First-principles data

| Crystal | Symmetry | Case | Theory | Remark | Substitution energy [eV] |
|---|---|---|---|---|---|
| famatinite-type Cu3SbSe4 | - | gallium incorporated on the copper sublattice (site 2 of 2), 1 in 12 | GGA-PBEsol | - | -0.37 |
| ZnGa8Al2 | Cmmm | Pb substituting for Al, 1 in 6 | r²SCAN | doubtful: the cells may differ in a second way, such as a distortion that only some of them made, so their differences needn't come from the stated change | -0.37 |
| Ga2GeO5 | Pnnm | cadmium incorporated on the gallium sublattice (6-fold site), 1 in 8 | r²SCAN+rVV10 | doubtful: it includes the strain energy of another functional's geometry | 4.15 |
| Ti3Ni4Ge2Si2 | C2/m | Pd substituting for Ni, 1 in 12 | PET-OMat-S (machine-learned potential) | - | 0.25 |
| Zn2KBO3Br2 | R32 | sulfur incorporated on the oxygen sublattice, 1 in 12 | MACE-MPA-0 (machine-learned potential) | - | 3.13 |
| SnNiTiS3 | - | bismuth incorporated on the tin sublattice in a sheet, 1 in 6 | LDA | doubtful: it includes the strain energy of another functional's geometry | 0.41 |
| CuAlSeTe | I212121 | Bi substituting for Se, 1 in 8 | LDA | - | 2.18 |
| GaPtSc | Pnma | titanium incorporated on the scandium sublattice, 1 in 8 | MACE-MPA-0 (machine-learned potential) | - | 0.94 |
| CaHSBr | P63mc | chlorine incorporated on the bromine sublattice, 1 in 18 | HSE | - | -0.35 |
| ordered Sn0.375Ge0.375Si0.25 | Pm | antimony incorporated on the tin sublattice (next to 3 Ge and 1 Sn), 1 in 12 | r²SCAN+SOC | doubtful: it includes the strain energy of another functional's geometry | 0.56 |
| Cu4ScLa | Cmmm | nickel incorporated on the copper sublattice, 1 in 16 | r²SCAN | - | -0.18 |
| Nb3Rh | Pm-3n | Li substituting for Nb, 1 in 24 | r²SCAN+rVV10 | - | 1.45 |
| In3N2P | P1 | silicon incorporated on the nitrogen sublattice (site 2 of 4), 1 in 16 | LDA | doubtful: it includes the strain energy of another functional's geometry | 1.95 |
| Ga2In2BAs5 | I-4m2 | phosphorus incorporated on the arsenic sublattice (next to 4 Ga), 1 in 25 | HSE | doubtful: it includes the strain energy of another functional's geometry | -0.06 |
| B5N4P | Imm2 | C substituting for N (site 2 of 2), 1 in 20 | MACE-MPA-0 (machine-learned potential) | - | 2.03 |
| 211 MAX phase AlTi2C | - | iridium incorporated on the aluminum sublattice, 1 in 8 | r²SCAN+D3(BJ)-ATM | - | 0.53 |
| Pb3O4 | P42/mbc | germanium incorporated on the lead sublattice (3-fold site), 1 in 12 | SevenNet-l3i5 (machine-learned potential) | - | -0.21 |
| Sc2VNi9 | P4/mmm | Nb substituting for V, 1 in 4 | HSE | doubtful: it includes the strain energy of another functional's geometry | -0.52 |
| Ni4Pt4Fe5 | P-1 | molybdenum incorporated on the iron sublattice (next to 4 Fe, 3 Ni and 5 Pt), 1 in 10 | r²SCAN | doubtful | 0.68 |
| Ga7CuBa2 | Cmm2 | indium incorporated on the gallium sublattice (site 2 of 5), 1 in 21 | PET-MAD-S 1.6 (machine-learned potential) | - | 0.16 |
| ordered InP0.625Sb0.375 | P1 | arsenic incorporated on the antimony sublattice (site 1 of 3), 1 in 6 | LDA | doubtful: it includes the strain energy of another functional's geometry | -0.40 |
| monoclinic Ga2S3 | Cc | iodine incorporated on the sulfur sublattice (site 2 of 3), 1 in 18 | r²SCAN | - | 1.94 |
| ordered Hf0.375Zr0.625N | R-3m | chlorine incorporated on the nitrogen sublattice (next to 3 Hf and 3 Zr), 1 in 16 | HSE | - | 4.54 |
| 1T-HfS2 | - | lithium incorporated on the hafnium sublattice, 1 in 9 | rVV10 | - | 5.07 |
| stannite Cu2HgGeS4 | I-42m | Mo substituting for Hg, 1 in 4 | TM | doubtful: it includes the strain energy of another functional's geometry | 1.24 |
| ordered Cd0.75Hg0.25Se | Pmn21 | thallium incorporated on the mercury sublattice, 1 in 4 | r²SCAN | - | 0.42 |
| Ni2HfSi2 | I4/mmm | molybdenum incorporated on the nickel sublattice, 1 in 10 | MACE-MPA-0 (machine-learned potential) | - | 1.72 |
| Zn3HgCd2S6 | P3m1 | arsenic incorporated on the sulfur sublattice (next to 1 Hg and 3 Zn), 1 in 18 | GGA-PBEsol | - | 2.06 |
| Al2PSb | I-42d | Ge substituting for Sb, 1 in 10 | PET-OMat-S (machine-learned potential) | - | 0.69 |
| WMo2Se2Te4 | P-6m2 | Bi substituting for Te (site 2 of 2), 1 in 16 | PET-OMat-S (machine-learned potential) | doubtful: it includes the strain energy of another functional's geometry | 1.10 |
| Ta5Si3 | Fmmm | iron incorporated on the silicon sublattice (10-fold site), 1 in 12 | PET-OMat-S (machine-learned potential) | - | 1.65 |
| Hg3SeTe2 | P3m1 | iodine incorporated on the tellurium sublattice (site 3 of 4), 1 in 16 | GGA-PBEsol | doubtful: it includes the strain energy of another functional's geometry | -0.27 |